DFT (r2SCAN) gives the (11-20) surface of YZrHCl in R3m (5.3 Å film) a density of states within about 0.2 eV of the Fermi level of 0.931 states/eV per atom.
DFT-PBEsol predicts that the orthorhombic La₂PdAs (001) surface in Cmcm (4.4 Å film) has a density of states within about 0.2 eV of the Fermi level of 1.030 states/eV per atom.
hybrid DFT (HSE06) predicts that the hexagonal CaHgSn (101̄0) surface in P6₃mc (12.5 Å film) has a density of states within about 0.2 eV of the Fermi level of 0.312 states/eV per atom.
DFT-PBEsol predicts that the orthorhombic Fe₅Ir (010) surface in Cmmm (17.3 Å film) has a density of states within about 0.2 eV of the Fermi level of 1.157 states/eV per atom, a spin polarisation near the Fermi level of -10.47 % and a largest spin moment on one atom of 2.986 μB.
r²SCAN+SOC gives the tetragonal LaCu₂GaSn (100) surface in P4/nmm (8.7 Å film) a density of states within about 0.2 eV of the Fermi level of 0.662 states/eV per atom.
v2-sregTM gives the (100) surface of YbCu2Si2 in I4/mmm (5.9 Å film) a density of states within about 0.2 eV of the Fermi level of 0.406 states/eV per atom.
r²SCAN+D3(BJ) gives the (110) surface of TaPt in P4/nmm (14.2 Å film) (remark: doubtful) a density of states within about 0.2 eV of the Fermi level of 0.602 states/eV per atom.
DFT (LDA) predicts that monoclinic Ti₃V₂N₄ in C2/m has a density of states within about 0.2 eV of the Fermi level of 0.300 states/eV per atom.
SOGGA gives the tetragonal Sc₄IrBi₂ (101) surface in I4/mcm (12.3 Å film) a density of states within about 0.2 eV of the Fermi level of 0.696 states/eV per atom.
DFT (r2SCAN) predicts that hexagonal YNi₂In in P6₃/mmc has a density of states within about 0.2 eV of the Fermi level of 0.674 states/eV per atom.
BEEF-vdW predicts that the trigonal Pt₃Cu₂ (101̄0) surface in P3̄m1 (7.0 Å film) has a density of states within about 0.2 eV of the Fermi level of 0.986 states/eV per atom.
DFT (r2SCAN) gives tetragonal SrMg₂Ag₄ in I4/mmm (remark: doubtful) a density of states within about 0.2 eV of the Fermi level of 0.326 states/eV per atom.
r²SCAN+SOC predicts that the orthorhombic TiTaB₃ (001) surface in Cmcm (9.2 Å film) has a density of states within about 0.2 eV of the Fermi level of 0.318 states/eV per atom.
vdW-DF gives the tetragonal Sc₂PtSn (110) surface in P4/mmm (4.6 Å film) a density of states within about 0.2 eV of the Fermi level of 0.864 states/eV per atom.
DFT-PBEsol gives hexagonal Zr₃Ir₂PdAl₃ in P6̄2m a density of states within about 0.2 eV of the Fermi level of 0.425 states/eV per atom.
hybrid DFT (HSE06) predicts that orthorhombic ordered LaP₀.₂As₀.₈ in Immm has a density of states within about 0.2 eV of the Fermi level of 0.036 states/eV per atom.
MS-PBEl gives hcp tin a density of states within about 0.2 eV of the Fermi level of 0.494 states/eV per atom and a mean Fermi velocity of 12.96 10⁵ m/s.
HISS predicts that the tetragonal Ta₃Ag₂ (110) surface in I4/mmm (4.7 Å film) (remark: doubtful) has a density of states within about 0.2 eV of the Fermi level of 0.557 states/eV per atom.
r²SCAN+rVV10 predicts that the tetragonal Hf₄NiAl (101) surface in P4/mcc (6.1 Å film) has a density of states within about 0.2 eV of the Fermi level of 1.068 states/eV per atom.
DFT-PBEsol gives the hexagonal V₄AuAsN₂ (112̄0) surface in P6̄m2 (6.0 Å film) a density of states within about 0.2 eV of the Fermi level of 0.956 states/eV per atom.
hybrid DFT (HSE06) gives the (110) surface of Mn3Fe3Ni4 in P4/mmm (5.2 Å film) a density of states within about 0.2 eV of the Fermi level of 0.168 states/eV per atom, a spin polarisation near the Fermi level of 26.24 % and a largest spin moment on one atom of 4.219 μB.
DFT-PBEsol gives the trigonal MgZrSb₂ (101̄0) surface in P3̄m1 (7.1 Å film) a density of states within about 0.2 eV of the Fermi level of 0.479 states/eV per atom.
HSEsol predicts that the tetragonal ZrAg₂ (100) surface in I4/mmm (8.8 Å film) has a density of states within about 0.2 eV of the Fermi level of 0.426 states/eV per atom.
hybrid DFT (HSE06) gives the (100) surface of SrMgPd2Ga in I-4m2 (6.3 Å film) a density of states within about 0.2 eV of the Fermi level of 0.441 states/eV per atom.
DFT-PBEsol gives the hexagonal Mg₂PdAl (0001) surface in P6₃/mmc (8.6 Å film) a density of states within about 0.2 eV of the Fermi level of 0.324 states/eV per atom.
DFT-PBEsol predicts that ZrRu2Si2 in I4/mmm has a density of states within about 0.2 eV of the Fermi level of 0.434 states/eV per atom, a shear modulus (Hill average) of 84.22 GPa, a Young's modulus (Hill average) of 222.0 GPa, an elastic constant C11 of 306.4 GPa, an elastic constant C12 of 150.6 GPa and an elastic constant C13 of 150.6 GPa.
DFT-PBEsol predicts that the tetragonal TiTa₂ (110) surface in I4/mmm (11.6 Å film) has a density of states within about 0.2 eV of the Fermi level of 1.627 states/eV per atom.
hybrid DFT (HSE06) predicts that a (10-10) film of CaMgAu2 (about 9 Å thick (on the ordered crystal's own axes), with Cu for the outermost Au) has a density of states within about 0.2 eV of the Fermi level of 0.365 states/eV per atom.
DFT (LDA) predicts that the tetragonal LaAg₂Sn₂ (100) surface in I4/mmm (9.0 Å film) (remark: doubtful) has a density of states within about 0.2 eV of the Fermi level of 0.626 states/eV per atom.
DFT (r2SCAN) gives the orthorhombic CuZn₃Ga (100) surface in Cmcm (4.3 Å film) a density of states within about 0.2 eV of the Fermi level of 0.376 states/eV per atom.
MS1 predicts that a (110) thin film of V₅Cr₃ (about 8 Å thick) has a density of states within about 0.2 eV of the Fermi level of 1.014 states/eV per atom.
DFT (r2SCAN) predicts that the hexagonal ordered Ta₂Ga₀.₅Al₀.₅C (112̄0) surface in P6̄m2 (7.7 Å film) has a density of states within about 0.2 eV of the Fermi level of 0.555 states/eV per atom.